Simulation summary

Compound; Symmetry; Case; Theory; Remark; Principal ¹⁷O hyperfine value (smallest in size) [MHz]; Principal ¹⁷O hyperfine value (middle in size) [MHz]; Principal ¹⁷O hyperfine value (largest in size) [MHz]; Core-polarization part of the isotropic ¹⁷O hyperfine coupling [MHz]
α-Al2O3; R-3c; N on O's site next to interstitial Cu, charge -1, spin 1/2, about C1 symmetry, nucleus: O with 4 Al at 1.87 to 1.99 Å, 1.91 Å from the atom with the most spin; HSE06 hybrid DFT; this charge is never the stable one; -24.3; -24.3; -30.7; 1.01
monoclinic ZrO2; P21/c; Cl on O's site next to interstitial F, charge +1, spin 1/2, on the O site with 3 Zr at a mean 2.09 Å, about C1 symmetry, nucleus: O with 3 Zr at 2.18 to 2.37 Å and 1 Cl at 2.21 Å, with the most spin; HSE06 hybrid DFT; this charge is never the stable one; 52.4; 53.3; -268; 93.4
monoclinic HfO2; -; nearest-neighbor Lu_Hf–W_Hf pair, charge -1, spin 1, about C1 symmetry, nucleus: O with 2 Hf at 2.04 to 2.10 Å and 1 W at 2.07 Å, 2.07 Å from the atom with the most spin; HSE06 hybrid DFT; -; 2.89; -3.30; 7.59; 2.27